Computed values

Compound & Space group & Case & Theory & Remark & Result \\
\hline
gallium arsenide & - & Be–vacancy complex (Be_Ga–Vac_As), total magnetic moment 1 μB for q = -1 and 0 μB for q = -2 & r2SCAN + one-dimensional multiphonon theory with HSE06 coupling & one charge is never the lowest (negative U); the pair isn't bound at some charges; one vibration describes it poorly; such values missed their lab check badly, and real capture can be far faster & electron capture cross section by direct multiphonon emission at 300 K for the defect in charge state -1 2.2e-17 cm² \\
isolated Sb adatom at the A-type step (square microfacet) of Pd(111) & - & - & transition-state theory on RPBE with PBEsol's prefactor & the same calculation in r2SCAN+rVV10 missed its lab check on barriers; the slab's magnetism may be an artefact & rate constant k(25 °C) per path for descent of the step by hopping 0.11 s⁻¹; rate constant k(100 °C) per path for descent of the step by hopping 53 s⁻¹; rate constant k(250 °C) per path for descent of the step by hopping 59000 s⁻¹; rate constant k(400 °C) per path for descent of the step by hopping 2.9e+06 s⁻¹ \\
wurtzite ZnS doped with 25% Cd on the cation sites & - & fully relaxed Zn₃₆Cd₁₂S₄₈ supercell, one special quasi-random structure & r2SCAN+rVV10 & - & mean bond distance of Zn to its bonded neighbours 2.335 Å \\
cubic yttria & Ia3̄, No. 206 & Al–Al complex (Al_Y–Al_Y), charge 0, C1 symmetry, local vibrational mode: the highest of 3, mainly a stretch of O-Al & r2SCAN meta-GGA & its lab check passed, but had no case like this; the structure may be metastable in r2SCAN & ν_harm 660 cm⁻¹; ¹⁸O-labelled mode wavenumber in the harmonic approximation (label replacing one ¹⁶O at 1.82 Å from the Al of the defect) 653 cm⁻¹ \\
amorphous Ga-Zn oxide (Ga:Zn = 1:5) & - & O atom (bonded to 2 Ga and 2 Zn; 3.87 Å from the defect) at interstitial H (charge -1; as H on metal; nearest metals Zn at 1.6 Å, Zn at 1.8 Å, Zn at 3.1 Å, Zn at 3.2 Å and Ga at 3.3 Å) & LAK on r2SCAN geometries & such values missed their lab check; a learned potential made the glass; usually not the lowest form at this charge; the sign means little, as η is near 1 & ¹⁷O NMR quadrupolar coupling parameter C_Q -3.65 MHz \\
rock-salt Al₀.₆₇Sc₀.₃₃N co-doped with 2.08 at.% Zn and 2.08 at.% Hf (cation basis) & - & fully relaxed Al₃₀Sc₁₆HfZnN₄₈ supercell, one special quasi-random structure & r2SCAN+rVV10 & not checked against measurements & a-axis lattice parameter 4.232 Å \\
HfZrO4 & Pc & Ti on Hf's site next to interstitial H, polar orthorhombic phase, Hf and Zr in alternate (001) planes, charge -2, spin 1/2, about C1 symmetry & HSE06 hybrid DFT & - & combined contribution of all hydrogen atoms to the net spin magnetisation 0.01 electrons; combined contribution of all hafnium atoms to the net spin magnetisation 0.00 electrons; combined contribution of all oxygen atoms to the net spin magnetisation 0.06 electrons; combined contribution of all titanium atoms to the net spin magnetisation 0.92 electrons; combined contribution of all zirconium atoms to the net spin magnetisation 0.01 electrons \\
interstitial oxygen close to the interface of a-HfO₂ on 1L WS₂ & - & 0.1 Å into the monolayer WS2 from interface 1, bonded to 1 S at charge 0, bonded to 1 H + 1 Hf at charge -2 & HISS & one site in one model; the defect moves or rebonds away from this site; its depth differs with its charge; the same calculation in HSE06 missed its lab check & effective correlation energy U (negative for negative-U behavior), charge state -1 -1.96 eV \\
gallium phosphide & - & diffusion of interstitial Ru, path: the lowest for long-range travel, charge 0 & r2SCAN meta-GGA & not checked against measurements & lowest eigenvalue of the saddle-point elastic dipole tensor relative to the orientation-averaged ground state (positive for lattice expansion) 1.6 eV; middle principal value of the elastic dipole difference between the transition state and the orientational average of the ground state, positive for expansion 5.4 eV; largest principal value of the saddle-point elastic dipole tensor relative to the orientationally averaged ground-state dipole tensor (positive for lattice expansion) 6.6 eV \\
monoclinic HfO2(001) on amorphous SiO2 & - & O vacancy (charge 0; 4.6 Å into the amorphous SiO2 from the interface; nearest its centre are Si at 1.3 Å, Si at 1.4 Å and O at 2.2 Å) in a stack & PBEsol on HSE06 geometries & atoms' shifts narrowly missed their lab check; one small model of the interface & initial-state Si 2p binding energy shift due to the defect, for a single atom 1.3 Å from the defect centre -0.29 eV; initial-state Si 2p binding energy shift due to the defect, for a single atom 1.4 Å from the defect centre -0.25 eV; defect-induced O 1s BE shift without final-state effects (mean of 2 atoms 2.2 Å from the defect center) 0.06 eV; initial-state O 1s binding energy shift due to the defect, for a single atom 2.4 Å from the defect centre -0.03 eV; initial-state O 1s binding energy shift due to the defect, for a single atom 2.6 Å from the defect centre -0.01 eV; defect-induced chemical shift of the oxygen 1s binding energy (initial state, one atom, lower-valued of 2 environments at 2.7 Å from the defect centre) -0.07 eV \\
Ge(111), with one H on each top Ge atom & - & etch step (*Ge)Ge(OH)3 + H2O(g) + NH3(g) → *GeH + Ge(OH)4(g) + NH3(g) (H2O breaking the last Ge-Ge back bond, with NH3 as the proton's relay; once the site has reacted with 2 H2O), 1.25 nm² cell & RPBE//r2SCAN+rVV10 & not checked against measurements & E_coads (both molecules before reaction, negative when bound) -0.45 eV \\
amorphous indium gallium zinc oxide with an atomic ratio of In:Ga:Zn = 1:3:6 & - & Zn atom (bonded to 4 O; 2.91 Å from the defect) at an O vacancy holding one H (charge +1; as H on metal; the missing O was bonded to 1 Ga and 2 Zn; nearest metals Zn at 1.8 Å, Ga at 1.8 Å, Ga at 2.8 Å, Zn at 2.9 Å and Zn at 3.4 Å) & LAK on r2SCAN geometries & such values missed their lab check; a learned potential made the glass & nuclear quadrupole coupling constant C_Q of ⁶⁷Zn -20.0 MHz \\
OH-terminated α-cristobalite SiO₂(101) with 4.9 OH nm⁻² as single silanols & - & reaction O-GaMe2* + N2O → O-GaMe(OMe)* + N2 (oxidant's insertion; following O-H* + GaMe3 → O-GaMe2* + CH4; the grafted Ga is bonded to one O and one OH of the surface), 1.63 nm² surface cell & r2SCAN+rVV10 & - & ΔZPE (adsorbed reactants → transition state) -0.09 eV; zero-point energy correction to the transition-state energy relative to the separated reactants -0.06 eV; zero-point energy correction to the adsorption energy before reaction 0.02 eV; ΔZPE (separated reactants → separated products) 0.00 eV \\
amorphous indium gallium zinc oxide with an atomic ratio of In:Ga:Zn = 2:1:2 & - & 28 Zn atoms, defect-free, melt-quenched sample 6 & r2SCAN meta-GGA & not checked against measurements; a learned potential made the glass & standard deviation of per-atom Zn 1s binding-energy shifts in the initial-state approximation 0.22 eV; initial-state min(E_B) − ⟨E_B⟩ for Zn 1s -0.40 eV; most positive initial-state Zn 1s chemical shift from the average binding energy of these zinc atoms 0.52 eV \\
diamond(111), with one H on each top C atom & - & etch step (*C)3CH + HCl(g) → (*C)3CCl + H2(g) (HCl replacing H), 0.88 nm² cell & rev-vdW-DF2//r2SCAN+rVV10 & r2SCAN+rVV10 missed its lab check on barriers; the saddle may be that of another motion & E_a (from the adsorbed state) 2.66 eV; barrier height relative to the separated reactants 2.53 eV; reverse activation energy relative to the adsorbed products 2.05 eV; effective barrier (largest energy rise from an earlier to a later state along the pathway, including desorption) 2.66 eV \\
interstitial H near the interface of Si₃N₄ on the polar faces of Al₀.₂₅Ga₀.₇₅N & - & 0.1 Å into the amorphous Si3N4 from interface 2, the N face, (000-1), of Al0.25Ga0.75N against Si3N4, bonded to 1 N at charge +1, bonded to 1 Si at charge -1, Fermi level at the VBM of Al0.25Ga0.75N, against H2 molecules & HISS & one site in one model; the H stays a proton, with its electrons on the stack's own atoms; not checked against measurements & formation energy, charge state 0 0.13 eV \\
the reaction Ir(cyclo[CH2CH2CHCHCH2CHCHCH])(EtCp)* → Ir(EtCp)* + cyclo[CH2CH2CHCHCH2CHCHCH]* on Ir(100) & - & - & harmonic transition-state theory on r2SCAN+rVV10//rev-vdW-DF2 & the same calculation in rev-vdW-DF2 missed its lab check on barriers; an adsorbate's ring lies on the surface, and has nearly left its metal; DFT didn't follow the whole path & log10 of the rate constant of the forward reaction in s⁻¹ at 200 °C -1.2; log10 of the rate constant of the forward reaction in s⁻¹ at 300 °C 1.3; log10 of the rate constant of the forward reaction in s⁻¹ at 400 °C 3.1 \\
Ti₂AlC & P6₃/mmc, No. 194 & diffusion of interstitial Be & optB86b-vdW on r2SCAN geometries & not checked against measurements & activation energy for migration within the (001) plane 0.76 eV; upper limit on the migration energy for diffusion in all three dimensions 3.94 eV; solution energy at the highest saddle point, relative to bulk Be 1.09 eV \\
SiH₃Cl(ads) on bare monoclinic-phase ZrO₂(1̄11) & - & coverage 0.75 per nm², reacted: split into SiH3 (on O) and Cl (on Zr), 1 Si-Cl bond opened & r2SCAN+rVV10 & not checked against measurements; other products may be lower & E_ads for reactive adsorption from the gas phase (negative if exothermic) -2.32 eV \\
amorphous indium gallium zinc oxide with an atomic ratio of In:Ga:Zn = 3:2:1 & - & O atom (bonded to 2 In and 1 Zn; to 2 In, 1 Ga and 1 Zn without the defect; 3.72 Å from the defect) at an O vacancy (charge +2; the missing O was bonded to 2 In, 1 Ga and 1 Zn; nearest metals Ga at 2.0 Å, In at 2.1 Å, Zn at 2.2 Å, In at 2.2 Å and In at 3.4 Å) & HSE06 on r2SCAN geometries & such values missed their lab check; a learned potential made the glass & ¹⁷O NMR quadrupolar coupling parameter C_Q 3.45 MHz \\
an O vacancy near the interface of amorphous La2O3 on amorphous HfO2 & - & 5.4 Å into the amorphous HfO2 from interface 1, at a site bonded to 3 Hf & TASK & one site in one model; shallow levels aren't counted; a lower structure may be missing & stable charge state q at E_F = E_V (amorphous La₂O₃) 2 e; q at E_F = E_CBM of amorphous La₂O₃ -2 e \\
gallium nitride & - & Be–Be complex (Be_Ga–Be_Ga), ground-state configuration in each charge state & r2SCAN meta-GGA & not checked against measurements & lowest principal value of the elastic dipole tensor for q = -1, E_F = E_VBM (positive = expansive) -16.0 eV; median eigenvalue of P_ij for q = -1 and E_F = E_v (positive = lattice expansion) -15.6 eV; largest principal value of the elastic dipole tensor in charge state -1 with the Fermi level at the VBM (positive for lattice expansion) -7.6 eV \\
low-density amorphous InGaZnO₄ (4.75 g/cm³) & - & metal with a share of the trapped electrons at interstitial H (charge -1; with two electrons trapped on metals) & HSE06 on r2SCAN geometries & such values missed their lab check; a learned potential made the glass; some sites may ionize in a larger cell; some sites aren't minima in HSE06; most sites include a lasting rearrangement of the glass; most sites are probably less stable than at charge +1 & mean absolute ⁷¹Ga quadrupolar coupling constant C_Q over 6 sites where that atom is Ga 21.3 MHz; minimum absolute ⁷¹Ga quadrupolar coupling constant C_Q among 6 sites where that atom is Ga 17.4 MHz; max abs(C_Q) of ⁷¹Ga for 6 sites with Ga as that atom 25.8 MHz; 1σ dispersion of the absolute quadrupole coupling constant C_Q of gallium-71 over 6 sites occupied by gallium 3.5 MHz \\
aluminum nitride & - & C–Mg complex (C_N–Mg_Al), charge +1, spin 1/2, about C1 symmetry, nucleus: Al with 3 N at 1.86 to 1.88 Å and 1 C at 1.93 Å, 1.93 Å from the atom with the most spin & HSE06 hybrid DFT & this charge is never the stable one; the isotropic part lacks core polarization & smallest-magnitude principal component of A(²⁷Al) -24.3 MHz; aluminum-27 A-tensor principal value ranked second by magnitude -24.9 MHz; largest-magnitude principal value of the ²⁷Al hyperfine tensor -26.0 MHz \\